Simulation summary

ordered Cd<sub>0.5</sub>Mg<sub>0.5</sub>Se (P-6m2) / DFT-PBEsol (remark: doubtful) / near-Fermi-level density of states (DOS, window half-width ≈ 0.2 eV) 0.073 states/eV per atom
InSc<sub>2</sub> (P6<sub>3</sub>/mmc), under biaxial strain of -3.6% in the (10-10) plane, other dimensions fixed / SCAN / near-Fermi-level density of states (DOS, window half-width ≈ 0.2 eV) 1.243 states/eV per atom
α-Sn / SCAN / near-Fermi-level density of states (DOS, window half-width ≈ 0.2 eV) 0.072 states/eV per atom
AuCl<sub>2</sub>Na (P4/mmm), lattice fixed to that of NaAgCl<sub>2</sub> / WC (remark: doubtful) / near-Fermi-level density of states (DOS, window half-width ≈ 0.2 eV) 0.133 states/eV per atom